Computed values

When an yttrium dopant on a silicon site in 3C-silicon carbide (space group #216) (charge -1, no free-carrier scattering, 1e20 defects/cm³) is calculated with PBEsol (partly with r²SCAN force constants) + T-matrix and Boltzmann transport (remark: the same calculation in r2SCAN missed its lab check on dopants that give free carriers; the defect's scattering is probably a little low; may not be converged in the phonon mesh; from a small supercell, whose images affect the defect strongly), the κL at 200 K is 246 W m⁻¹ K⁻¹, the κL at 400 K is 149 W m⁻¹ K⁻¹ and the κL at 600 K is 108 W m⁻¹ K⁻¹.

We ran r²SCAN + T-matrix and Boltzmann transport on an antimony dopant on a gallium site in alpha-gallium oxide (neutral, 1e20 defects/cm³, averaged over directions) (remark: this method missed its lab check) and found that its κL at 200 K is 22.1 W m⁻¹ K⁻¹, its κL at 400 K is 10.5 W m⁻¹ K⁻¹ and its κL at 600 K is 7.02 W m⁻¹ K⁻¹.

We ran HSE06 (partly with r²SCAN force constants) + T-matrix and Boltzmann transport on interstitial B in C (space group Fd-3m) (charge +1, no free-carrier scattering, 1e20 defects/cm³) (remark: the same calculation in r2SCAN missed its lab check on dopants that give free carriers; from a small supercell, whose images affect the defect strongly) and found that its κL at 200 K is 1050 W m⁻¹ K⁻¹, its κL at 400 K is 501 W m⁻¹ K⁻¹ and its κL at 600 K is 437 W m⁻¹ K⁻¹.

We ran r²SCAN + T-matrix and Boltzmann transport on oxygen vacancies in indium gallium zinc oxide (ZnInGaO4) (space group #160) (ordered model, (3 Ga + 1 Zn)-coordinated O site, neutral, 1e20 defects/cm³, averaged over directions) (remark: this method missed its lab check; the real, disordered material conducts heat much less well; a lower structure may have been missed; this charge state may not be the stable one) and found that its κL at 200 K is 34.7 W m⁻¹ K⁻¹, its κL at 400 K is 15.3 W m⁻¹ K⁻¹ and its κL at 600 K is 9.99 W m⁻¹ K⁻¹.